First-principles data

Compound, Space group, System, Method, Remark, Result
amorphous In-Ga oxide (In:Ga = 1:2), -, "Ga atom (neighbours O at 1.84, 1.86, 1.88 and 1.89 Å; nearest metal Ga at 3.10 Å), defect-free, quenched sample 1", LAK ΔSCF on r²SCAN geometries, not checked against measurements; a learned potential made the glass, "EB(Ga 2p) − ⟨EB(Ga 2p, defect-free film)⟩ 0.04 eV"
amorphous InGaZnO4 (cooled at 270 K/ps), -, "Ga atom (neighbours O at 1.80, 1.83 and 1.90 Å; H at 1.64 Å; nearest metal Zn at 3.07 Å; 1.64 Å from the defect) at an O vacancy holding two H (charge +2; as one H on metal and a hydroxyl; the missing O was bonded to 2 Ga and 1 Zn; nearest metals Ga at 1.8 Å, Zn at 1.9 Å, Ga at 2.4 Å, In at 2.8 Å and Zn at 3.6 Å)", LAK ΔSCF on r²SCAN geometries, "not checked against measurements; a learned potential made the glass; includes a lasting rearrangement of the glass; without the cell's charged background, about 0.2 eV higher per unit of positive charge", "EB(Ga 2p) − ⟨EB(Ga 2p, defect-free film)⟩ 0.26 eV"
a-InGaZnO (In:Ga:Zn = 1:4:1), -, "Ga atom (with a share of the trapped electrons; neighbours O at 1.86, 1.91 and 1.97 Å; nearest metal Ga at 2.44 Å; 1.61 Å from the defect) at an O vacancy holding one H (charge -1; as H on metal; the missing O was bonded to 3 Ga; nearest metals Ga at 1.5 Å, Ga at 1.6 Å, Ga at 2.1 Å, Ga at 2.7 Å and Ga at 3.4 Å)", HSE06 ΔSCF on r²SCAN geometries, "not checked against measurements; a learned potential made the glass; metals trap two of the electrons, and in HSE06 such forms are almost never as stable as charge +1; without the cell's charged background, about 0.2 eV higher per unit of positive charge", "EB(Ga 2p) − ⟨EB(Ga 2p, defect-free film)⟩ -1.06 eV"
amorphous In-Ga-O with In:Ga = 1:1, -, "Ga atom (neighbours O at 1.86, 1.88, 1.90, 1.98 and 1.98 Å; nearest metal Ga at 2.88 Å; 3.92 Å from the defect) at an O vacancy (charge +2; the missing O was bonded to 2 In and 1 Ga; nearest metals In at 2.1 Å, In at 2.7 Å, Ga at 3.0 Å, Ga at 3.1 Å and Ga at 3.2 Å)", LAK ΔSCF on r²SCAN geometries, "not checked against measurements; a learned potential made the glass; includes a lasting rearrangement of the glass; without the cell's charged background, about 0.2 eV higher per unit of positive charge", "EB(Ga 2p) − ⟨EB(Ga 2p, defect-free film)⟩ -0.38 eV"
amorphous In-Ga-O with In:Ga = 3:1, -, "Ga atom (with a share of the trapped electrons; neighbours O at 1.86, 1.88 and 1.94 Å; nearest metal In at 2.66 Å; 1.47 Å from the defect) at an O vacancy (charge 0; the missing O was bonded to 3 In and 1 Ga; nearest metals Ga at 1.5 Å, In at 1.8 Å, In at 2.4 Å, In at 3.3 Å and Ga at 3.3 Å)", LAK ΔSCF on r²SCAN geometries, not checked against measurements; a learned potential made the glass, "EB(Ga 2p) − ⟨EB(Ga 2p, defect-free film)⟩ -0.39 eV"
SiO2 on the polar planes of GaN, -, Ga atom (bonded to 4 N at 1.95 Å; 5.9 Å into the GaN from the interface at the Ga face (0001) of GaN) in a stack, PBEsol ΔSCF on HSE06 geometries, atoms' shifts narrowly missed their lab check; one small model of the interface, "Ga 2p XPS peak shift toward higher binding energy from the average position inside the GaN 0.00 eV; Ga 2p BE shift due to initial-state effects, relative to the average BE inside the GaN 0.00 eV; electronic relaxation contribution to the Ga 2p BE shift from the average over interior gallium atoms of the GaN 0.00 eV"
α-Al2O3, R-3c, "Ga on Al's site next to interstitial H, charge +1, atom: Ga with 6 O at 1.86 to 2.28 Å, part of the defect", PBEsol ΔSCF on r²SCAN geometries, "such values missed their lab check, which had only other elements", Ga 2p core-level binding energy shift relative to substitutional Ga on the Al site in charge state 0 0.68 eV
a-InGaZnO (In:Ga:Zn = 1:3:2), -, "Ga atom (neighbours O at 1.82, 1.83, 1.84 and 1.93 Å; nearest metal Ga at 3.09 Å), quenched structure 5, no defects", r²SCAN ΔSCF, not checked against measurements; a learned potential made the glass, "EB(Ga 2p) − ⟨EB(Ga 2p, defect-free film)⟩ -0.11 eV"
beta-Ga2O3, C2/m, "vacancy of O, charge +2, on the Ga site with 4 O at 1.84 to 1.87 Å and the O site with 4 Ga at 1.87 to 2.08 Å, atom: Ga with 5 O at 1.85 to 2.04 Å, 2.2 Å from the defect", HSE06 ΔSCF on r²SCAN geometries, "such values missed their lab check, which had only other elements", ΔEB(Ga 2p) relative to the same site in the perfect lattice 1.03 eV; Ga 2p binding energy minus its site-averaged value in the defect-free lattice 0.99 eV
amorphous In-Ga-Zn oxide (In:Ga:Zn = 5:1:3), -, "Ga atom (with a share of the trapped electrons; neighbours O at 1.85, 1.89 and 1.90 Å; nearest metal In at 2.67 Å; 5.32 Å from the defect) at interstitial H (charge -1; as a hydroxyl; nearest metals Ga at 2.4 Å, In at 2.4 Å, In at 2.7 Å, Ga at 2.9 Å and In at 2.9 Å)", HSE06 ΔSCF on r²SCAN geometries, "not checked against measurements; a learned potential made the glass; the structure isn't a minimum in HSE06; metals trap two of the electrons, and in HSE06 such forms are almost never as stable as charge +1; includes a lasting rearrangement of the glass; without the cell's charged background, about 0.2 eV higher per unit of positive charge", "EB(Ga 2p) − ⟨EB(Ga 2p, defect-free film)⟩ -0.31 eV"
bilayer of a-HfO2 on top of a-InGa3Zn2O8, -, Ga atom (bonded to 6 O at 1.89 to 2.30 Å; 2.2 Å into the amorphous InGa3Zn2O8 from the interface) in a stack, PBEsol ΔSCF on HSE06 geometries, atoms' shifts narrowly missed their lab check; one small model of the interface, "Ga 2p core-level shift with respect to the mean binding energy in the a-InGa3Zn2O8 interior -0.24 eV; ΔEB(Ga 2p, initial state) relative to the amorphous InGa3Zn2O8 interior mean -0.28 eV; total minus initial-state Ga 2p core-level shift (both relative to the mean line inside the amorphous InGa3Zn2O8) 0.04 eV"
Si3N4 on the polar planes of GaN, -, Ga atom (bonded to 3 N at 1.92 to 1.98 Å; 1.8 Å from the defect's centre; 0.8 Å into the GaN from the interface at the Ga face (0001) of GaN) at an N vacancy (charge 0; spin moment 1 μB; 1.4 Å into the GaN from the interface at the Ga face (0001) of GaN) in a stack, PBEsol ΔSCF on HSE06 geometries, "atoms' shifts narrowly missed their lab check; one small model of the interface; the mean of any spin-split line; includes a move of the unpaired electrons, which photoemission may not show", Ga 2p XPS peak shift towards higher binding energy from the mean peak position inside defect-free GaN -0.07 eV
a-InGaZnO (In:Ga:Zn = 3:2:1), -, "Ga atom (with a share of the trapped electrons; neighbours O at 1.87, 1.91 and 1.93 Å; nearest metal In at 2.68 Å; 1.56 Å from the defect) at an O vacancy holding one H (charge -1; as H on metal; the missing O was bonded to 3 In and 1 Ga; nearest metals Ga at 1.6 Å, In at 1.7 Å, In at 2.3 Å, In at 2.5 Å and Ga at 3.7 Å)", LAK ΔSCF on r²SCAN geometries, "not checked against measurements; a learned potential made the glass; it may ionize in a larger cell; metals trap two of the electrons, and in HSE06 such forms are almost never as stable as charge +1; without the cell's charged background, about 0.2 eV higher per unit of positive charge", "EB(Ga 2p) − ⟨EB(Ga 2p, defect-free film)⟩ -0.92 eV"
a-InGaZnO (In:Ga:Zn = 1:3:6), -, "Ga atom (with a share of the trapped electrons; neighbours O at 1.84, 1.93 and 1.95 Å; nearest metal Zn at 2.34 Å; 1.53 Å from the defect) at an O vacancy (charge 0; the missing O was bonded to 1 Ga and 2 Zn; nearest metals Ga at 1.5 Å, Zn at 1.6 Å, Zn at 2.6 Å, Ga at 2.9 Å and Zn at 3.7 Å)", HSE06 ΔSCF on r²SCAN geometries, not checked against measurements; a learned potential made the glass; includes a lasting rearrangement of the glass, "EB(Ga 2p) − ⟨EB(Ga 2p, defect-free film)⟩ -0.98 eV"
a-InGaZnO (In:Ga:Zn = 2:3:1), -, "Ga atom (neighbours O at 1.79, 1.80, 1.87 and 1.91 Å; nearest metal Zn at 2.93 Å; 2.42 Å from the defect) at interstitial H (charge +1; as a hydroxyl; nearest metals Ga at 2.4 Å, Ga at 2.5 Å, Ga at 2.8 Å, Ga at 2.8 Å and In at 3.2 Å)", r²SCAN ΔSCF, "not checked against measurements; a learned potential made the glass; without the cell's charged background, about 0.2 eV higher per unit of positive charge", "EB(Ga 2p) − ⟨EB(Ga 2p, defect-free film)⟩ 0.48 eV"
w-AlN, -, "Ga-for-Al substitution adjacent to an O-for-N substitution, charge -1, atom: Ga with 3 N at 2.04 to 2.06 Å, part of the defect", r²SCAN ΔSCF, "such values missed their lab check, which had only other elements", Ga 2p core-level binding energy shift relative to substitutional Ga on the Al site in charge state 0 -1.56 eV; initial-state contribution to the Ga 2p core-level shift relative to substitutional Ga on the Al site in charge state 0 -1.20 eV; final-state contribution to the Ga 2p core-level shift relative to Ga on the Al site in charge state 0 -0.36 eV
amorphous In-Ga-O with In:Ga = 1:5, -, "Ga atom (neighbours O at 1.89, 1.90, 1.93 and 2.20 Å; H at 1.55 Å; nearest metal Ga at 2.69 Å; 1.55 Å from the defect) at an O vacancy holding one H (charge -1; as H on metal; the missing O was bonded to 3 Ga; nearest metals Ga at 2.1 Å, Ga at 2.2 Å, Ga at 2.3 Å, Ga at 3.1 Å and Ga at 3.7 Å)", r²SCAN ΔSCF, "not checked against measurements; a learned potential made the glass; metals trap two of the electrons, and in HSE06 such forms are almost never as stable as charge +1; includes a lasting rearrangement of the glass; without the cell's charged background, about 0.2 eV higher per unit of positive charge", "EB(Ga 2p) − ⟨EB(Ga 2p, defect-free film)⟩ -0.14 eV"
wurtzite GaN, P63mc, "interstitial O, charge -2, atom: Ga with 1 O at 1.89 Å and 4 N at 2.02 to 2.05 Å, 1.9 Å from the defect", HSE06 ΔSCF on r²SCAN geometries, "such values missed their lab check, which had only other elements", Ga 2p core-electron binding energy shift (ΔCEBE) relative to the pristine lattice -1.36 eV
amorphous In-Ga-Zn oxide (In:Ga:Zn = 1:2:1), -, "Ga atom (neighbours O at 1.81, 1.84 and 1.85 Å; H at 1.74 Å; nearest metal In at 3.04 Å; 1.74 Å from the defect) at an O vacancy holding one H (charge +1; as H on metal; the missing O was bonded to 1 In and 2 Ga; nearest metals Ga at 1.9 Å, In at 2.0 Å, Ga at 2.9 Å, In at 3.1 Å and Zn at 3.3 Å)", r²SCAN ΔSCF, "not checked against measurements; a learned potential made the glass; includes a lasting rearrangement of the glass; without the cell's charged background, about 0.2 eV higher per unit of positive charge", "EB(Ga 2p) − ⟨EB(Ga 2p, defect-free film)⟩ 0.15 eV"
amorphous Ga-Zn-O with Ga:Zn = 5:1, -, "Ga atom (neighbours O at 1.87, 1.89, 1.92, 2.05 and 2.18 Å; nearest metal Zn at 3.08 Å; 2.62 Å from the defect) at interstitial H (charge +1; as a hydroxyl; nearest metals Ga at 2.4 Å, Zn at 2.4 Å, Ga at 2.6 Å, Ga at 3.1 Å and Ga at 3.2 Å)", r²SCAN ΔSCF, "not checked against measurements; a learned potential made the glass; without the cell's charged background, about 0.2 eV higher per unit of positive charge", "EB(Ga 2p) − ⟨EB(Ga 2p, defect-free film)⟩ 0.46 eV"
bixbyite In2O3, -, "Ga-for-In substitution adjacent to a F interstitial, charge -1, on the In site with 6 O at 2.18 Å, atom: Ga with 6 O at 1.92 to 2.08 Å, part of the defect", r²SCAN ΔSCF, "such values missed their lab check, which had only other elements", Ga 2p core-level binding energy shift relative to substitutional Ga on the In site in charge state 0 -0.45 eV; initial-state contribution to the Ga 2p core-level shift relative to substitutional Ga on the In site in charge state 0 -0.46 eV; final-state contribution to the Ga 2p core-level shift relative to Ga on the In site in charge state 0 0.01 eV
rutile SnO2, -, "Ga-for-Sn substitution adjacent to a Nb-for-Sn substitution, charge 0, atom: Ga with 6 O at 1.96 to 2.18 Å, part of the defect", HSE06 ΔSCF on r²SCAN geometries, "such values missed their lab check, which had only other elements", Ga 2p core-level binding energy shift relative to substitutional Ga on the Sn site in charge state -1 0.78 eV
a-InGaZnO (In:Ga:Zn = 5:1:6), -, "Ga atom (neighbours O at 1.83, 1.83, 1.85 and 1.91 Å; nearest metal Zn at 3.12 Å), quenched structure 1, no defects", LAK ΔSCF on r²SCAN geometries, not checked against measurements; a learned potential made the glass, "EB(Ga 2p) − ⟨EB(Ga 2p, defect-free film)⟩ -0.16 eV"
amorphous Ga-Zn-O with Ga:Zn = 1:5, -, "Ga atom (with a share of the trapped electrons; neighbours O at 1.84, 1.86 and 1.91 Å; nearest metal Ga at 2.59 Å; 1.44 Å from the defect) at an O vacancy (charge 0; the missing O was bonded to 2 Ga and 1 Zn; nearest metals Ga at 1.4 Å, Ga at 1.6 Å, Zn at 1.7 Å, Zn at 3.3 Å and Zn at 3.4 Å)", LAK ΔSCF on r²SCAN geometries, not checked against measurements; a learned potential made the glass, "EB(Ga 2p) − ⟨EB(Ga 2p, defect-free film)⟩ 0.07 eV"
a-InGaZnO (In:Ga:Zn = 3:1:1), -, "Ga atom (neighbours O at 1.88, 1.96, 1.96 and 2.01 Å; H at 1.66 Å; nearest metal In at 2.95 Å; 1.66 Å from the defect) at an O vacancy holding one H (charge -1; as H on metal; the missing O was bonded to 3 In and 1 Ga; nearest metals Ga at 1.4 Å, In at 2.0 Å, In at 2.5 Å, In at 3.6 Å and Ga at 3.9 Å)", HSE06 ΔSCF on r²SCAN geometries, "not checked against measurements; a learned potential made the glass; metals trap two of the electrons, and in HSE06 such forms are almost never as stable as charge +1; without the cell's charged background, about 0.2 eV higher per unit of positive charge", "EB(Ga 2p) − ⟨EB(Ga 2p, defect-free film)⟩ -0.28 eV"
a-InGaZnO (In:Ga:Zn = 2:1:3), -, "Ga atom (neighbours O at 1.83, 1.85 and 1.85 Å; H at 1.68 Å; nearest metal In at 3.04 Å; 1.68 Å from the defect) at an O vacancy holding one H (charge +1; as H on metal; the missing O was bonded to 1 In, 1 Ga and 2 Zn; nearest metals Ga at 1.8 Å, Zn at 2.0 Å, Zn at 2.4 Å, In at 2.6 Å and Zn at 3.5 Å)", LAK ΔSCF on r²SCAN geometries, "not checked against measurements; a learned potential made the glass; without the cell's charged background, about 0.2 eV higher per unit of positive charge", "EB(Ga 2p) − ⟨EB(Ga 2p, defect-free film)⟩ 0.34 eV"
amorphous Ga-Zn-O with Ga:Zn = 2:1, -, "Ga atom (neighbours O at 1.82, 1.87, 1.88 and 2.26 Å; H at 1.79 Å; nearest metal Zn at 2.90 Å; 1.76 Å from the defect) at an O vacancy holding one H (charge +1; as H on metal; the missing O was bonded to 3 Ga; nearest metals Ga at 1.8 Å, Ga at 2.0 Å, Ga at 2.3 Å, Zn at 3.2 Å and Ga at 3.3 Å)", LAK ΔSCF on r²SCAN geometries, "not checked against measurements; a learned potential made the glass; without the cell's charged background, about 0.2 eV higher per unit of positive charge", "EB(Ga 2p) − ⟨EB(Ga 2p, defect-free film)⟩ 0.13 eV"
a-InGaZnO (In:Ga:Zn = 2:1:2), -, "Ga atom (with a share of the trapped electrons; neighbours O at 1.87, 1.92 and 2.12 Å; nearest metal In at 2.72 Å; 1.56 Å from the defect) at an O vacancy holding one H (charge -1; as H on metal; the missing O was bonded to 3 In and 1 Ga; nearest metals Ga at 1.6 Å, In at 2.2 Å, In at 2.4 Å, In at 2.5 Å and Ga at 3.4 Å)", r²SCAN ΔSCF, "not checked against measurements; a learned potential made the glass; it may ionize in a larger cell; metals trap two of the electrons, and in HSE06 such forms are almost never as stable as charge +1; includes a lasting rearrangement of the glass; without the cell's charged background, about 0.2 eV higher per unit of positive charge", "EB(Ga 2p) − ⟨EB(Ga 2p, defect-free film)⟩ -0.39 eV"
pseudomorphic GaP on Si(001), -, Ga atom (bonded to 4 P at 2.36 Å; 8.2 Å into the GaP from the interface) in a stack, PBEsol ΔSCF on HSE06 geometries, atoms' shifts narrowly missed their lab check; one small model of the interface, "Ga 2p XPS peak shift toward higher binding energy from the average position inside the GaP 0.00 eV; Ga 2p BE shift due to initial-state effects, relative to the average BE inside the GaP 0.00 eV; electronic relaxation contribution to the Ga 2p BE shift from the average over interior gallium atoms of the GaP 0.00 eV"
a-InGaZnO (In:Ga:Zn = 1:1:4), -, "Ga atom (with a share of the trapped electrons; neighbours O at 1.84, 1.92 and 1.95 Å; nearest metal Zn at 2.35 Å; 2.82 Å from the defect) at interstitial H (charge -1; as a hydroxyl; nearest metals Zn at 2.3 Å, In at 2.6 Å, Ga at 2.7 Å, In at 2.8 Å and Ga at 2.8 Å)", r²SCAN ΔSCF, "not checked against measurements; a learned potential made the glass; it may ionize in a larger cell; metals trap two of the electrons, and in HSE06 such forms are almost never as stable as charge +1; without the cell's charged background, about 0.2 eV higher per unit of positive charge", "EB(Ga 2p) − ⟨EB(Ga 2p, defect-free film)⟩ -0.56 eV"
zinc-blende GaAs, F-43m, "O on As's site next to Si on As's site, charge 0, atom: Ga with 1 Si at 2.34 Å and 2 As at 2.41 to 2.42 Å, 2.3 Å from the defect", PBEsol ΔSCF on r²SCAN geometries, "such values missed their lab check, which had only other elements; one k-point can split like atoms by about 0.3 eV", Ga 2p core-electron binding energy shift (ΔCEBE) relative to the pristine lattice 0.08 eV
a-InGaZnO (In:Ga:Zn = 1:1:2), -, "Ga atom (neighbours O at 1.83, 1.84 and 1.85 Å; H at 1.62 Å; nearest metal Ga at 3.08 Å; 1.62 Å from the defect) at an O vacancy holding one H (charge -1; as H on metal; the missing O was bonded to 2 Ga and 1 Zn; nearest metals In at 1.8 Å, Zn at 2.1 Å, Ga at 2.7 Å, In at 3.0 Å and Ga at 3.1 Å)", HSE06 ΔSCF on r²SCAN geometries, "not checked against measurements; a learned potential made the glass; it may ionize in a larger cell; metals trap two of the electrons, and in HSE06 such forms are almost never as stable as charge +1; without the cell's charged background, about 0.2 eV higher per unit of positive charge", "EB(Ga 2p) − ⟨EB(Ga 2p, defect-free film)⟩ -0.18 eV"